Calculated properties

## wurtzite MgS
DFT-r2SCAN results
enthalpy of formation: -1.65 eV atom⁻¹
experiment: MgS (Fm-3m): formation enthalpy = -347 kJ/mol (298 K)

## W2RhIr (space group Pmm2)
DFT-r2SCAN results
enthalpy of formation: -0.23 eV atom⁻¹

## Ba₃Pu₂O₇ (space group I4/mmm)
DFT-r2SCAN results
enthalpy of formation: -3.22 eV atom⁻¹

## Zr2RhPd (space group Pmc21)
DFT-r2SCAN results
enthalpy of formation: -0.78 eV atom⁻¹

## α″-Cd3As2 (space group P42/nmc)
r²SCAN+rVV10 results
enthalpy of formation: -0.15 eV atom⁻¹
experiment: Cd3As2 (I41/acd): formation enthalpy = -10 kcal/mol (298 K)

## HfFeCoSi₂ (space group I4̄m2)
DFT-r2SCAN results
enthalpy of formation: -0.58 eV atom⁻¹

## Y₈NSe₃S₄ (space group R3̄m)
DFT-r2SCAN results
enthalpy of formation: -2.08 eV atom⁻¹

## Mo₂FeGaN (space group P4/mmm)
DFT-r2SCAN results
enthalpy of formation: -0.16 eV atom⁻¹

## SrMg2WN4 (space group Pmn21)
DFT-r2SCAN results
enthalpy of formation: -1.09 eV atom⁻¹

## KPO₃ (space group P2₁/c)
DFT-r2SCAN results
enthalpy of formation: -2.45 eV atom⁻¹
experiment: KPO3 (monoclinic, P21/c): formation enthalpy = -1246 kJ/mol

## KPt₃O₆ (space group Cmmm)
DFT-r2SCAN results
enthalpy of formation: -0.80 eV atom⁻¹

## Li₄ZnNpO₆ (space group C2)
DFT-r2SCAN results
enthalpy of formation: -2.42 eV atom⁻¹

## Hf₂Zr (space group Cmcm)
DFT-r2SCAN results
enthalpy of formation: 0.00 eV atom⁻¹

## SrLa₂HfO₆ (space group R3)
DFT-r2SCAN results
enthalpy of formation: -3.59 eV atom⁻¹

## PbTa₄O₁₁ (space group R32)
DFT-r2SCAN results
enthalpy of formation: -2.92 eV atom⁻¹

## Cu₄AuBi (space group F4̄3m)
DFT-r2SCAN results
enthalpy of formation: 0.12 eV atom⁻¹

## K₂PuSnS₄ (space group P2/m)
r²SCAN+rVV10 results
enthalpy of formation: -1.43 eV atom⁻¹

## NaIn₂VF₆ (space group R3̄m)
r²SCAN+U results
enthalpy of formation: -2.61 eV atom⁻¹

## MnCr2MoO8 (space group Cmmm)
r²SCAN+U results
enthalpy of formation: -2.06 eV atom⁻¹

## La₂Rh₄CuGa₃ (space group P4̄m2)
DFT-r2SCAN results
enthalpy of formation: -0.76 eV atom⁻¹

## PuHCl₅ (space group C2/c)
r²SCAN+rVV10 results
enthalpy of formation: -1.64 eV atom⁻¹

## K₂MoO₃(C₂O₄)·H₂O (space group P2₁/c)
r²SCAN+U+rVV10 results
enthalpy of formation: -1.67 eV atom⁻¹

## CaMn₆Ge₆ (space group Immm)
DFT-r2SCAN results
enthalpy of formation: -0.22 eV atom⁻¹

## In2GaNpCl6 (space group R3)
r²SCAN+rVV10 results
enthalpy of formation: -1.49 eV atom⁻¹

## SrAu3Al3 (space group P21/m)
DFT-r2SCAN results
enthalpy of formation: -0.56 eV atom⁻¹

## CaYCo₄Ge₄ (space group P4/mmm)
DFT-r2SCAN results
enthalpy of formation: -0.47 eV atom⁻¹

## Sm2USe5 (space group Pnma)
r²SCAN+rVV10 results
enthalpy of formation: -1.97 eV atom⁻¹

## LuGeTe₃ (space group P3̄1m)
r²SCAN+rVV10 results
enthalpy of formation: -0.82 eV atom⁻¹

## RaV(PO₄)₂ (space group C2/m)
r²SCAN+U results
enthalpy of formation: -2.79 eV atom⁻¹

## CsLiUTe₃ (space group Cmcm)
r²SCAN+rVV10 results
enthalpy of formation: -1.21 eV atom⁻¹

## Rh₂AuZn₈ (space group C2/m)
DFT-r2SCAN results
enthalpy of formation: -0.28 eV atom⁻¹

## K₃CuP₂S₇ (space group P2₁/c)
r²SCAN+rVV10 results
enthalpy of formation: -0.89 eV atom⁻¹